[LAK on r2SCAN geometries] non-crystalline InGaZnO4, In atom (neighbours O at 2.06, 2.14, 2.16, 2.20 and 2.20 Å; H at 2.17 Å; nearest metal Ga at 2.97 Å; 2.17 Å from the defect) at an O vacancy holding one H (charge 0; as H on metal; the missing O was bonded to 3 In and 1 Zn; nearest metals Zn at 1.8 Å, In at 1.9 Å, In at 2.3 Å, In at 2.3 Å and Ga at 3.5 Å) (remark: not checked against measurements; a learned potential made the glass; it may ionize in a larger cell; the isotropic part lacks core polarization; this form is never the stable one in HSE06): ¹¹⁵In Fermi contact hyperfine coupling = 209 MHz, ¹¹⁵In A-tensor principal value (smallest by absolute value) = 201 MHz, A_mid(¹¹⁵In) (hyperfine principal value of intermediate magnitude) = 202 MHz, strongest principal hyperfine coupling to the indium-115 nucleus = 225 MHz
[r2SCAN] amorphous In-Ga-Zn-O (In:Ga:Zn = 1:4:1), In atom (neighbours O at 2.07, 2.10, 2.12, 2.13 and 2.14 Å; nearest metal Ga at 3.30 Å; 3.12 Å from the defect) at an O vacancy with one H 2.2 Å away (charge 0; as H on metal; the missing O was bonded to 3 Ga; the metals nearest to the vacant site are Ga at 1.6 Å, Ga at 1.7 Å, Ga at 2.4 Å, Ga at 3.7 Å and Ga at 3.7 Å) (remark: not checked against measurements; a learned potential made the glass; this method's Ga and In couplings were 30 to 70% too small in two measured radicals; the isotropic part lacks core polarization; this form is never the stable one in HSE06): ¹¹⁵In Fermi contact hyperfine coupling = -19.0 MHz, ¹¹⁵In A-tensor principal value (smallest by absolute value) = -16.3 MHz, A_mid(¹¹⁵In) (hyperfine principal value of intermediate magnitude) = -20.1 MHz, strongest principal hyperfine coupling to the indium-115 nucleus = -20.7 MHz